Simulation summary

[PBEsol] Cd2Si2Sb3P (C2, monoclinic): V/N = 27.2 A^3/atom
[optPBE-vdW] NiAg2Sn4 (C2/m): DOS within ~0.2 eV of E_F = 0.419 states/eV per atom
[PBEsol] Cu2GaScO4 (P-3m1, trigonal): V/N = 11.8 A^3/atom
[EAM (force field)] Fe2Pd2Ni5 (C2/m), +1.5% biaxial strain in the (010) plane: strain energy = 1.778 meV/atom, average in-plane normal stress (+ tensile, − compressive) = 1.450 GPa